Simulation summary

## ScGaAlN3 (P3m1, no. 156), +0.5% uniaxial strain along [1-100]
GGA-PBEsol results
atomic volume: 9.7 Å³ per atom

## MgYZn2Pb (I-4m2)
r²SCAN-L results
atomic volume: 21.6 Å³ per atom

## CaZnAsN (P4/nmm, no. 129)
PET-OMat-S (machine-learned potential) results
atomic volume: 17.8 Å³ per atom

## Sn3Si4C3 (R3m), +3% biaxial strain in the (0001) plane
HSE06 results
atomic volume: 18.6 Å³ per atom